Calculated properties

We ran r²SCAN+U on orthorhombic CuCdPtO4 [Imma] and found that its magnetization M is 0.00 Bohr magnetons per atom.

We ran r²SCAN+rVV10 on LiTl2InCl6 [Fm-3m] and found that its E(VB) − E(VB−1) is 0.00 eV.

When rhombohedral TlAg2SbCl6 [R-3] is calculated with r²SCAN shifted to the HSE06 gap with spin–orbit coupling, the direct absorption onset at α = 1 μm⁻¹ is 3.24 eV, the calculated blueshift of the absorption onset from the bandgap is 0.17 eV, the direct absorption onset at α = 10 μm⁻¹ is 3.34 eV, the optical absorption coefficient for vertical transitions at a wavelength of 589 nm is 0.00 per μm and the ideal PCE at 0.5 μm absorber thickness (direct transitions only) is 2.4 %.

We ran hybrid DFT (HSE06) on monoclinic C12H14CuN4O5 [C2] and found that its calculated direct band gap is 3.40 eV.